{"compound": "bromellite (beryllium oxide)", "system": "phosphorus dopant on a beryllium site, charge +3", "method": "DFT-PBEsol", "remark": "from a small supercell, whose images affect the defect strongly", "d(P–O) for the 4 closest O atoms [angstrom]": 1.56}